crystal & case & method & conduction band minimum below the vacuum level [eV] \\
\hline
As2 Se1 Te2 & sheet & PBEsol & 4.08 \\
Cl4 Mn1 Ni1 & sheet, in the CdNiCl4 lattice & r2SCAN+rVV10 & 5.15 \\
Ni1 S5 V2 & sheet, in the Ta2NiS5 lattice & PBEsol & 5.71 \\
In1 S1 & sheet & HSE06@PBE & 4.16 \\